dysprosium cobalt silicide (DyCoSi2) (Cmcm) by DFT-r2SCAN -> ε2 at 0.5 eV excluding the intraband (Drude) term 42, ε2 at 0.75 eV excluding the intraband (Drude) term 33, ε2 at 1 eV excluding the intraband (Drude) term 21, ε2 at 1.25 eV excluding the intraband (Drude) term 16, ε2 at 1.5 eV excluding the intraband (Drude) term 14, ε2 at 2 eV excluding the intraband (Drude) term 10
intermetallic CaCu2Au4 (I4/mmm) by DFT-r2SCAN -> ε2 at 0.5 eV excluding the intraband (Drude) term 26, ε2 at 0.75 eV excluding the intraband (Drude) term 31, ε2 at 1 eV excluding the intraband (Drude) term 48, ε2 at 1.25 eV excluding the intraband (Drude) term 27, ε2 at 1.5 eV excluding the intraband (Drude) term 23, ε2 at 2 eV excluding the intraband (Drude) term 12
intermetallic ScRhGaAl4 (P4/mmm) by DFT-r2SCAN -> ε2 at 3 eV excluding the intraband (Drude) term 16, ε2 at 5 eV excluding the intraband (Drude) term 11
intermetallic NiAgBi2 (P-3m1) by DFT-r2SCAN -> ε2 at 0.5 eV excluding the intraband (Drude) term 36, ε2 at 0.75 eV excluding the intraband (Drude) term 49, ε2 at 1 eV excluding the intraband (Drude) term 49, ε2 at 1.25 eV excluding the intraband (Drude) term 47, ε2 at 1.5 eV excluding the intraband (Drude) term 34, ε2 at 2 eV excluding the intraband (Drude) term 22
intermetallic BaAuAl (P213) by DFT-r2SCAN -> ε2 at 0.5 eV excluding the intraband (Drude) term 32, ε2 at 0.75 eV excluding the intraband (Drude) term 26, ε2 at 1 eV excluding the intraband (Drude) term 29, ε2 at 1.25 eV excluding the intraband (Drude) term 31, ε2 at 1.5 eV excluding the intraband (Drude) term 29, ε2 at 2 eV excluding the intraband (Drude) term 16
intermetallic Zr2Rh2Al (Immm) by DFT-r2SCAN -> ε2 at 3 eV excluding the intraband (Drude) term 17, ε2 at 5 eV excluding the intraband (Drude) term 10
intermetallic SrPdZnGa (R3m) by DFT-r2SCAN -> ε2 at 0.5 eV excluding the intraband (Drude) term 29, ε2 at 0.75 eV excluding the intraband (Drude) term 34, ε2 at 1 eV excluding the intraband (Drude) term 48, ε2 at 1.25 eV excluding the intraband (Drude) term 22, ε2 at 1.5 eV excluding the intraband (Drude) term 14, ε2 at 2 eV excluding the intraband (Drude) term 7.4
Nb3CoB7 (Cmcm) by DFT-r2SCAN -> ε2 at 0.5 eV excluding the intraband (Drude) term 89, ε2 at 0.75 eV excluding the intraband (Drude) term 62, ε2 at 1 eV excluding the intraband (Drude) term 47, ε2 at 1.25 eV excluding the intraband (Drude) term 41, ε2 at 1.5 eV excluding the intraband (Drude) term 35, ε2 at 2 eV excluding the intraband (Drude) term 25
As3 Ca1 Rh6 Sb1 (P-6m2) by DFT-r2SCAN -> ε2 at 0.5 eV excluding the intraband (Drude) term 49, ε2 at 0.75 eV excluding the intraband (Drude) term 39, ε2 at 1 eV excluding the intraband (Drude) term 27, ε2 at 1.25 eV excluding the intraband (Drude) term 24, ε2 at 1.5 eV excluding the intraband (Drude) term 22, ε2 at 2 eV excluding the intraband (Drude) term 20
Y2MnZnC (P4/mmm) by DFT-r2SCAN -> ε2 at 0.5 eV excluding the intraband (Drude) term 19, ε2 at 0.75 eV excluding the intraband (Drude) term 17, ε2 at 1 eV excluding the intraband (Drude) term 23, ε2 at 1.25 eV excluding the intraband (Drude) term 18, ε2 at 1.5 eV excluding the intraband (Drude) term 14, ε2 at 2 eV excluding the intraband (Drude) term 18
Y5S4 (R-3m) by DFT-r2SCAN -> ε2 at 3 eV excluding the intraband (Drude) term 3.0, ε2 at 5 eV excluding the intraband (Drude) term 3.7
Ca2Ag2Al (C2/m) by DFT-r2SCAN -> ε2 at 0.5 eV excluding the intraband (Drude) term 94, ε2 at 0.75 eV excluding the intraband (Drude) term 53, ε2 at 1 eV excluding the intraband (Drude) term 33, ε2 at 1.25 eV excluding the intraband (Drude) term 25, ε2 at 1.5 eV excluding the intraband (Drude) term 19, ε2 at 2 eV excluding the intraband (Drude) term 11
FeRh3Ga2 (P-3m1) by DFT-r2SCAN -> ε2 at 3 eV excluding the intraband (Drude) term 18, ε2 at 5 eV excluding the intraband (Drude) term 6.2
V3AsN (Cmcm) by DFT-r2SCAN -> ε2 at 0.5 eV excluding the intraband (Drude) term 77, ε2 at 0.75 eV excluding the intraband (Drude) term 50, ε2 at 1 eV excluding the intraband (Drude) term 39, ε2 at 1.25 eV excluding the intraband (Drude) term 31, ε2 at 1.5 eV excluding the intraband (Drude) term 29, ε2 at 2 eV excluding the intraband (Drude) term 24
Y2Rh5Zn2Sb (P4/mbm) by DFT-r2SCAN -> ε2 at 0.5 eV excluding the intraband (Drude) term 47, ε2 at 0.75 eV excluding the intraband (Drude) term 37, ε2 at 1 eV excluding the intraband (Drude) term 38, ε2 at 1.25 eV excluding the intraband (Drude) term 34, ε2 at 1.5 eV excluding the intraband (Drude) term 27, ε2 at 2 eV excluding the intraband (Drude) term 19
intermetallic Ca6ZnAl (I4/mmm) by DFT-r2SCAN -> ε2 at 3 eV excluding the intraband (Drude) term 4.6, ε2 at 5 eV excluding the intraband (Drude) term 2.8
vanadium ruthenium silicide (V3Ru4Si) (R-3m) by DFT-r2SCAN -> ε2 at 3 eV excluding the intraband (Drude) term 32, ε2 at 5 eV excluding the intraband (Drude) term 13
potassium americium selenide (KAmSe2) (R-3m) by r2SCAN+rVV10 -> ε2 at 3 eV excluding the intraband (Drude) term 1.6, ε2 at 5 eV excluding the intraband (Drude) term 5.2
intermetallic Au2CuAl (Cm) by DFT-r2SCAN -> ε2 at 3 eV excluding the intraband (Drude) term 11, ε2 at 5 eV excluding the intraband (Drude) term 5.6
Ca2 Ge3 Ni4 P1 (P4mm) by DFT-r2SCAN -> ε2 at 3 eV excluding the intraband (Drude) term 12, ε2 at 5 eV excluding the intraband (Drude) term 6.4
gold indium germanide (Au8In2Ge) (Immm) by DFT-r2SCAN -> ε2 at 3 eV excluding the intraband (Drude) term 9.1, ε2 at 5 eV excluding the intraband (Drude) term 4.9
intermetallic TmNi4Cd (F-43m) by DFT-r2SCAN -> ε2 at 3 eV excluding the intraband (Drude) term 9.2, ε2 at 5 eV excluding the intraband (Drude) term 7.0
intermetallic La2PdAuZn4 (Amm2) by DFT-r2SCAN -> ε2 at 0.5 eV excluding the intraband (Drude) term 73, ε2 at 0.75 eV excluding the intraband (Drude) term 49, ε2 at 1 eV excluding the intraband (Drude) term 37, ε2 at 1.25 eV excluding the intraband (Drude) term 25, ε2 at 1.5 eV excluding the intraband (Drude) term 19, ε2 at 2 eV excluding the intraband (Drude) term 20
intermetallic Mg2Ag3Ga (Cmmm) by DFT-r2SCAN -> ε2 at 0.5 eV excluding the intraband (Drude) term 98, ε2 at 0.75 eV excluding the intraband (Drude) term 49, ε2 at 1 eV excluding the intraband (Drude) term 29, ε2 at 1.25 eV excluding the intraband (Drude) term 27, ε2 at 1.5 eV excluding the intraband (Drude) term 22, ε2 at 2 eV excluding the intraband (Drude) term 14
intermetallic MgHf2Au2 (P4/mbm) by DFT-r2SCAN -> ε2 at 3 eV excluding the intraband (Drude) term 12, ε2 at 5 eV excluding the intraband (Drude) term 5.1
intermetallic Sc2NiSn (P21/m) by DFT-r2SCAN -> ε2 at 3 eV excluding the intraband (Drude) term 13, ε2 at 5 eV excluding the intraband (Drude) term 8.3
Y5HfIr6 (Cmmm) by DFT-r2SCAN -> ε2 at 3 eV excluding the intraband (Drude) term 8.4, ε2 at 5 eV excluding the intraband (Drude) term 13
La5PdAu2 (Pbam) by DFT-r2SCAN -> ε2 at 0.5 eV excluding the intraband (Drude) term 113, ε2 at 0.75 eV excluding the intraband (Drude) term 65, ε2 at 1 eV excluding the intraband (Drude) term 41, ε2 at 1.25 eV excluding the intraband (Drude) term 28, ε2 at 1.5 eV excluding the intraband (Drude) term 24, ε2 at 2 eV excluding the intraband (Drude) term 15
intermetallic LaY2Ag (P4/mmm) by DFT-r2SCAN -> ε2 at 3 eV excluding the intraband (Drude) term 9.1, ε2 at 5 eV excluding the intraband (Drude) term 4.4
intermetallic Ti2Ni2In (P42/mnm) by DFT-r2SCAN -> ε2 at 3 eV excluding the intraband (Drude) term 15, ε2 at 5 eV excluding the intraband (Drude) term 8.7
lanthanum gold germanide (LaAu2Ge2) (I4/mmm) by DFT-r2SCAN -> ε2 at 3 eV excluding the intraband (Drude) term 15, ε2 at 5 eV excluding the intraband (Drude) term 8.2
LaAsSe (P21/m) by r2SCAN+rVV10 -> ε2 at 3 eV excluding the intraband (Drude) term 9.2, ε2 at 5 eV excluding the intraband (Drude) term 11